Simulation summary

Task: estimate the r²SCAN result for Cl substituting for C in Zr4CN3 in P-1 (1 in 4).
Answer: lattice parameter a 3.296 Å, b lattice parameter 7.363 Å, unit-cell parameter c 8.702 Å, mean distance between the dopant and its 6 nearest neighbours 2.544 Å and lattice volume change on a per-atom basis 2.475 %

Q: What does r²SCAN give for the point defect N_B in Mg₂Sc₂Ir₄B in I4/mmm (1 in 4)?
A: The DOS near E_F (about ±0.4 eV) is 0.243 states/eV per atom.

Task: estimate the HSE result for the (101̄0) face of Sn₂NiF₆ in P3̄ (5.1 Å film).
Answer: CBM depth below vacuum 3.34 eV

Task: estimate the r²SCAN+D3(BJ) result for the point defect N_S (site 2 of 7) in Hf₂Nb₂S₇Te in Cm (1 in 14) (remark: doubtful).
Answer: energy of substitution 0.68 eV

Q: What does HSE give for Hf3Zr2C2N3 in I4mm?
A: The DOS near E_F (about ±0.2 eV) is 0.204 states/eV per atom.

Q: What does GGA-PBEsol give for Ir₈Co in I4/mmm?
A: The mean atomic volume is 13.7 A^3/atom.

Q: What does r²SCAN+D3(BJ) give for TaNb₂WS₈ in R3m?
A: The lattice parameter a is 3.288 Å and the unit-cell parameter c is 72.86 Å.

Q: What does r²SCAN+SOC give for the point defect V_Al× in NbRu₃Al₂ in P4/mmm (24-atom cell)?
A: The DOS near E_F (about ±0.4 eV) is 0.571 states/eV per atom.

Task: estimate the HSE result for Br substituting for F (2-fold site) in NaAgTl2F6 in R3 (1 in 18).
Answer: lattice parameter a 6.331 Å, unit-cell parameter c 16.23 Å, mean distance between the dopant and its 2 nearest neighbours 2.683 Å and lattice volume change on a per-atom basis 4.361 %

Task: estimate the HSE12s result for the point defect Pb_Ta in Ta₂Nb₃Ru₅ in P2/m (1 in 6) (remark: doubtful: the cells may differ in a second way, such as a distortion that only some of them made, so their differences needn't come from the stated change).
Answer: DOS near E_F (about ±0.4 eV) 0.281 states/eV per atom

Task: estimate the HSE result for NiAl5 in P-3m1 (remark: doubtful: it includes the strain energy of another functional's geometry).
Answer: E_form -0.16 eV per atom

Q: What does AM05 give for the point defect Ti_Mg× (site 1 of 2) in Mg₄Ta₃TiN₈ in R3̄m (32-atom cell)?
A: The DOS near E_F (about ±0.4 eV) is 0.297 states/eV per atom.

Task: estimate the OFR2 result for NbVFe2 in P4/mmm.
Answer: net magnetic moment μ 0.17 μB per atom

Q: What does GGA-PBEsol give for PdNi₆ in R3̄m?
A: The minimum optical phonon frequency ω_min at the Γ point (imaginary modes negative) is 61.20 1/cm.

Task: estimate the HISS result for the (110) face of rock-salt ScSe in Fm3̄m (21.0 Å film).
Answer: calculated band gap E_g 0.00 eV

Task: estimate the r²SCAN+D3(BJ)-ATM result for the (110) face of La₄AgIn in P4/mmm (8.3 Å film).
Answer: surface formation energy 0.86 J m⁻²